{"formula": "La4Ni2InB6", "sg": "Cmmm, orthorhombic", "xc": "r²SCAN", "energy of formation [eV/atom]": -0.2}
{"formula": "Fe3O2(O2)3", "sg": "R-3, rhombohedral", "xc": "r2SCAN+U", "energy of formation [eV/atom]": -0.9}
{"formula": "Y2Ru5Ga9", "sg": "I4/mmm, tetragonal", "xc": "r²SCAN", "energy of formation [eV/atom]": -0.6}
{"formula": "AuBe5-type HfNi5", "xc": "r²SCAN", "energy of formation [eV/atom]": -0.3}
{"formula": "Cd2Ga2O5", "sg": "R3m, rhombohedral", "xc": "r²SCAN", "energy of formation [eV/atom]": -1.6}
{"formula": "Rh2O3(II)-type Al2O3", "experiment": "Al2O3 (phase not stated): formation enthalpy = -1676 kJ/mol (298.15 K)", "xc": "r2SCAN+rVV10", "energy of formation [eV/atom]": -3.3}
{"formula": "AlSb", "sg": "F-43m, cubic", "experiment": "formation enthalpy = -12.44 kcal/mol (sphalerite, 298 K, extrapolated from 800 K with constant ΔCp, solid-electrolyte emf)", "xc": "r²SCAN", "energy of formation [eV/atom]": -0.3}
{"formula": "K2PtC2", "sg": "P-3m1", "xc": "rev-vdW-DF2", "energy of formation [eV/atom]": -0.1}